Computed values

## Mo (space group Im-3m)
RPBE + Boltzmann transport with electron-phonon scattering results
remark: the same calculation in r2SCAN missed its lab check on Hall coefficients for a constant mean free path
initial slope dρ_H/dB of the ordinary Hall resistivity at 295 K (negative if electron-like): 1.93 ×10⁻¹⁰ m³/C
295 K carrier Hall mobility (phonon scattering only): 33 cm²/Vs

## B2 TiOs (space group Pm-3m), r2SCAN structure
HSE06 + Boltzmann transport with a constant relaxation time results
remark: the same calculation in r2SCAN missed its lab check on Hall coefficients for a constant mean free path
initial slope dρ_H/dB of the ordinary Hall resistivity at 295 K (negative if electron-like): 9.54 ×10⁻¹⁰ m³/C

## YAuGe (space group P63mc), r2SCAN structure
PBEsol + Boltzmann transport with a constant relaxation time results
remark: the same calculation in r2SCAN missed its lab check on Hall coefficients for a constant mean free path; the mean Hall coefficient's sign depends on the scattering that is assumed; so anisotropic that a polycrystal's value can lie far from the mean
low-field ordinary Hall constant at 295 K for a field applied along the a direction (positive if hole-like): 106 ×10⁻¹⁰ m³/C
ordinary Hall resistivity per unit field ρH/B at 295 K for weak B along c (negative for electron-like conduction): 113 ×10⁻¹⁰ m³/C
ordinary ⟨RH⟩ (295 K, B → 0, orientation average): 108 ×10⁻¹⁰ m³/C

## Sc3Cu4Si4 (space group Immm), crystal structure from r²SCAN, cell edges a, b, c in order of increasing length
PBEsol + Boltzmann transport with a constant mean free path results
remark: the same calculation in r2SCAN missed its lab check; a component's sign depends on the scattering that is assumed; so anisotropic that a polycrystal's value can lie far from the mean
low-field ordinary Hall constant at 295 K for a field applied along the a direction (positive if hole-like): 9.86 ×10⁻¹⁰ m³/C
295 K ordinary Hall coeff. (low field, B along b, − for electrons, + for holes): 0.967 ×10⁻¹⁰ m³/C
ordinary Hall resistivity per unit field ρH/B at 295 K for weak B along c (negative for electron-like conduction): 12.7 ×10⁻¹⁰ m³/C
ordinary ⟨RH⟩ (295 K, B → 0, orientation average): 7.83 ×10⁻¹⁰ m³/C

## LuRh3C (space group Pm-3m), after r2SCAN structural relaxation
PBEsol + Boltzmann transport with a constant mean free path results
remark: the same calculation in r2SCAN missed its lab check; the mean Hall coefficient's sign depends on the scattering that is assumed
initial slope dρ_H/dB of the ordinary Hall resistivity at 295 K (negative if electron-like): -13.7 ×10⁻¹⁰ m³/C

## ψ-Au3In2, after r2SCAN structural relaxation
HSE06 + Boltzmann transport with a constant mean free path results
remark: the same calculation in r2SCAN missed its lab check; the lattice has imaginary phonons at 295 K in one or more functionals
low-field ordinary Hall constant at 295 K for a field applied along the a direction (positive if hole-like): 0.860 ×10⁻¹⁰ m³/C
ordinary Hall resistivity per unit field ρH/B at 295 K for weak B along c (negative for electron-like conduction): 1.03 ×10⁻¹⁰ m³/C
ordinary ⟨RH⟩ (295 K, B → 0, orientation average): 0.916 ×10⁻¹⁰ m³/C

## ScRu3C (space group Pm-3m), after r2SCAN structural relaxation
r²SCAN + Boltzmann transport with a constant mean free path results
remark: this method missed its lab check
initial slope dρ_H/dB of the ordinary Hall resistivity at 295 K (negative if electron-like): 2.08 ×10⁻¹⁰ m³/C

## CaAuSn (space group Imm2), r2SCAN structure, axes a < b < c
HSE06 + Boltzmann transport with a constant relaxation time results
remark: the same calculation in r2SCAN missed its lab check on Hall coefficients for a constant mean free path; a component's sign depends on the scattering that is assumed; so anisotropic that a polycrystal's value can lie far from the mean
low-field ordinary Hall constant at 295 K for a field applied along the a direction (positive if hole-like): 3.37 ×10⁻¹⁰ m³/C
295 K ordinary Hall coeff. (low field, B along b, − for electrons, + for holes): 32.4 ×10⁻¹⁰ m³/C
ordinary Hall resistivity per unit field ρH/B at 295 K for weak B along c (negative for electron-like conduction): 1.88 ×10⁻¹⁰ m³/C
ordinary ⟨RH⟩ (295 K, B → 0, orientation average): 12.5 ×10⁻¹⁰ m³/C

## TiNiAs (space group Pnma), DFT-r2SCAN optimised structure, b0 < a0 < c0
r²SCAN + SOC + Boltzmann transport with a constant relaxation time results
remark: the same calculation in r2SCAN missed its lab check on Hall coefficients for a constant mean free path; a component's sign depends on the scattering that is assumed
low-field ordinary Hall constant at 295 K for a field applied along the a direction (positive if hole-like): 1.72 ×10⁻¹⁰ m³/C
295 K ordinary Hall coeff. (low field, B along b, − for electrons, + for holes): 0.522 ×10⁻¹⁰ m³/C
ordinary Hall resistivity per unit field ρH/B at 295 K for weak B along c (negative for electron-like conduction): 2.59 ×10⁻¹⁰ m³/C
ordinary ⟨RH⟩ (295 K, B → 0, orientation average): 1.61 ×10⁻¹⁰ m³/C

## BaNb7O9 (space group P4/mmm), after r2SCAN structural relaxation
r²SCAN + SOC + Boltzmann transport with a constant mean free path results
remark: the same calculation in r2SCAN missed its lab check; so anisotropic that a polycrystal's value can lie far from the mean
low-field ordinary Hall constant at 295 K for a field applied along the a direction (positive if hole-like): 4.09 ×10⁻¹⁰ m³/C
ordinary Hall resistivity per unit field ρH/B at 295 K for weak B along c (negative for electron-like conduction): -5.26 ×10⁻¹⁰ m³/C
ordinary ⟨RH⟩ (295 K, B → 0, orientation average): 0.975 ×10⁻¹⁰ m³/C

## NiRhP (space group P-62m), after r2SCAN structural relaxation
HSE06 + Boltzmann transport with a constant relaxation time results
remark: the same calculation in r2SCAN missed its lab check on Hall coefficients for a constant mean free path; the mean Hall coefficient's sign depends on the scattering that is assumed
low-field ordinary Hall constant at 295 K for a field applied along the a direction (positive if hole-like): 1.39 ×10⁻¹⁰ m³/C
ordinary Hall resistivity per unit field ρH/B at 295 K for weak B along c (negative for electron-like conduction): -6.63 ×10⁻¹⁰ m³/C
ordinary ⟨RH⟩ (295 K, B → 0, orientation average): -1.28 ×10⁻¹⁰ m³/C

## NbIrSi (space group Pnma), DFT-r2SCAN optimised structure, b0 < a0 < c0
PBEsol + Boltzmann transport with a constant relaxation time results
remark: the same calculation in r2SCAN missed its lab check on Hall coefficients for a constant mean free path; a component's sign depends on the scattering that is assumed
low-field ordinary Hall constant at 295 K for a field applied along the a direction (positive if hole-like): -3.97 ×10⁻¹⁰ m³/C
295 K ordinary Hall coeff. (low field, B along b, − for electrons, + for holes): 1.05 ×10⁻¹⁰ m³/C
ordinary Hall resistivity per unit field ρH/B at 295 K for weak B along c (negative for electron-like conduction): -17.8 ×10⁻¹⁰ m³/C
ordinary ⟨RH⟩ (295 K, B → 0, orientation average): -6.91 ×10⁻¹⁰ m³/C

## SrOs2P2 (space group I4/mmm), after r2SCAN structural relaxation
LAK + Boltzmann transport with a constant mean free path results
remark: the same calculation in r2SCAN missed its lab check
low-field ordinary Hall constant at 295 K for a field applied along the a direction (positive if hole-like): 3.40 ×10⁻¹⁰ m³/C
ordinary Hall resistivity per unit field ρH/B at 295 K for weak B along c (negative for electron-like conduction): -1.15 ×10⁻¹⁰ m³/C
ordinary ⟨RH⟩ (295 K, B → 0, orientation average): 1.88 ×10⁻¹⁰ m³/C

## YNiC2 (space group Amm2), crystal structure from r²SCAN, cell edges a, b, c in order of increasing length
LAK + Boltzmann transport with a constant mean free path results
remark: the same calculation in r2SCAN missed its lab check; the lattice has imaginary phonons at 295 K in one or more functionals; a component's sign depends on the scattering that is assumed; so anisotropic that a polycrystal's value can lie far from the mean
low-field ordinary Hall constant at 295 K for a field applied along the a direction (positive if hole-like): 18.2 ×10⁻¹⁰ m³/C
295 K ordinary Hall coeff. (low field, B along b, − for electrons, + for holes): -2.25 ×10⁻¹⁰ m³/C
ordinary Hall resistivity per unit field ρH/B at 295 K for weak B along c (negative for electron-like conduction): -0.861 ×10⁻¹⁰ m³/C
ordinary ⟨RH⟩ (295 K, B → 0, orientation average): 5.04 ×10⁻¹⁰ m³/C

## orthorhombic PdSn, DFT-r2SCAN optimised structure, b0 < a0 < c0
r²SCAN + SOC + Boltzmann transport with a constant mean free path results
remark: the same calculation in r2SCAN missed its lab check; a component's sign depends on the scattering that is assumed
low-field ordinary Hall constant at 295 K for a field applied along the a direction (positive if hole-like): 0.288 ×10⁻¹⁰ m³/C
295 K ordinary Hall coeff. (low field, B along b, − for electrons, + for holes): -4.83 ×10⁻¹⁰ m³/C
ordinary Hall resistivity per unit field ρH/B at 295 K for weak B along c (negative for electron-like conduction): -0.091 ×10⁻¹⁰ m³/C
ordinary ⟨RH⟩ (295 K, B → 0, orientation average): -1.54 ×10⁻¹⁰ m³/C

## KCu4S3 (space group P4/mmm), after r2SCAN structural relaxation
r²SCAN + Boltzmann transport with a constant relaxation time results
remark: this method missed its lab check on Hall coefficients for a constant mean free path; so anisotropic that a polycrystal's value can lie far from the mean
low-field ordinary Hall constant at 295 K for a field applied along the a direction (positive if hole-like): 9.98 ×10⁻¹⁰ m³/C
ordinary Hall resistivity per unit field ρH/B at 295 K for weak B along c (negative for electron-like conduction): 3.04 ×10⁻¹⁰ m³/C
ordinary ⟨RH⟩ (295 K, B → 0, orientation average): 7.67 ×10⁻¹⁰ m³/C